At the r2SCAN level, Co1 Mn1 Ni1 in P3m1 (remark: doubtful) shows a calculated E_gap of 0.00 eV.

According to SevenNet-0 (machine-learned potential), Ge5 Si4 Sn1 in Cm (remark: without LO-TO splitting) has an ω_max(Γ) of 335 cm^-1.

According to LDA, InGaAlSb3 in Imm2 (remark: doubtful: the gap is so narrow that the bands may be crossed or inverted) has a calculated lowest direct band-gap energy E_dir of 0.078 eV.

According to rev-vdW-DF2, TiReS2Te2 in P-6m2 (at 1 GPa) has a lattice parameter a of 3.406 Å, a unit-cell parameter c of 12.83 Å, a density of 7.128 g/cm3, an average nearest-neighbor distance of 2.584 Å and an average of the 6 shortest interatomic distances from the Ti site of 2.743 Å.

According to r2SCAN, SrBaHfSnO6 in P4/mmm (remark: doubtful) has a directionally averaged hole effective mass (harmonic mean) of 1.615 m_e.

According to PBE, Nb1 Ni1 Si4 V2 in Pmm2 has an electronic density of states near the Fermi level (within about 0.2 eV) of 0.477 states/eV per atom.

At the RPBE level, Ta1 W1 in Cmmm (under uniaxial strain of +1.5% in the [100] direction) shows a calculated E_gap of 0.00 eV.

At the r2SCAN level, Ti2ZrMoC4 in C2/m shows a formation energy from the elements of -0.78 eV atom⁻¹.

At the PBEsol level, O6 Si2 Ti1 in C2 ((100) biaxial strain, ε = +2%) shows a directionally averaged hole effective mass (harmonic mean) of 2.487 m_e.

At the MACE-MPA-0 (machine-learned potential) level, Ba3 O7 Ru2 in I4/mmm shows a second-order elastic constant C44 of 47.28 GPa, a Voigt-Reuss-Hill Poisson ratio ν_VRH of 0.316, a longitudinal wave velocity of the polycrystalline aggregate of 5.084 km s⁻¹, an isotropic aggregate V_S of 2.638 km s⁻¹ and a Debye temperature from elastic constants of 357.2 K.

According to LDA, Cd2STe in P-4m2 (+1.5% biaxial strain in the (110) plane) has an energy relative to the unstrained structure of 1.560 meV/atom and a ⟨σ_∥⟩ (tension positive) of 0.593 GPa.

At the PET-OMat-S (machine-learned potential) level, Au2 Cu1 Sn3 in Cm ((010) biaxial strain, ε = -2%) shows an average volume per atom of 22.0 Å³/atom.

Experimentally, AgInSe2 (I-42d) has a formation enthalpy of -241.8 kJ/mol. According to MACE-MPA-0 (machine-learned potential), chalcopyrite AgInSe2 in I-42d has a formation energy from the elements of -0.44 eV atom⁻¹.

According to SevenNet-0 (machine-learned potential), C3 Cr2 Nb1 in P-3m1 has a Voigt–Reuss–Hill shear modulus of 77.94 GPa, a VRH Young's modulus of 215.5 GPa, a second-order elastic constant C11 of 444.7 GPa, a second-order elastic constant C12 of 308.2 GPa, a second-order elastic constant C13 of 246.9 GPa and a second-order elastic constant C33 of 329.7 GPa.

According to LDA, Cr2WMoN4 in P3m1 (+2.4% biaxial strain in the (0001) plane, other dimensions held) has an electronic density of states near the Fermi level (within about 0.4 eV) of 0.595 states/eV per atom, an energy relative to the unstrained structure of 27.75 meV/atom and a ⟨σ_∥⟩ (tension positive) of 19.75 GPa.

At the PET-OMat-S (machine-learned potential) level, Cr1 Na1 Se2 in R-3m (+3% shear deformation between [0001] and [1-100]) shows a min. optical phonon freq. at Γ (imag. as negative) of 102.6 cm^-1.

According to GFN1-xTB (tight binding), Ge7Si in P3m1 (-0.75% uniaxial strain along [11-20]) (remark: without LO-TO splitting) has an ω_max(Γ) of 318 cm^-1.

At the PBE level, orthorhombic FeS2 (+1.6% axial strain along [001] at fixed cross-section) shows a calculated E_gap of 0.86 eV.

According to AM05, Mg6 S4 Se1 Te1 in P3m1 has an average volume per atom of 24.9 Å³/atom.

At the LDA level, Mn2 Te3 Zn1 in P-3m1 (under uniaxial strain of -1% in the [0001] direction) shows an electronic density of states near the Fermi level (within about 0.2 eV) of 0.696 states/eV per atom, a degree of spin polarisation around E_F of -33.75 %, a largest local spin magnetic moment μ_spin of 3.405 Bohr magnetons, an energy relative to the unstrained structure of 0.395 meV/atom and a uniaxial stress σ (positive in tension) of -0.596 GPa.

At the PBE+D3(BJ) level, Ga3 S2 Se1 in C2/m shows an average volume per atom of 22.6 Å³/atom.

According to LDA, Bi2 F2 Sb1 Ta1 in P-6m2 has an electronic density of states near the Fermi level (within about 0.2 eV) of 0.384 states/eV per atom.

At the PBEsol level, a nanosheet of S4 Sn1 Zr1 shows a calculated E_gap of 0.18 eV.

According to PBEsol, Al3 In1 O6 in R3 has a directionally averaged hole effective mass (harmonic mean) of 2.117 m_e.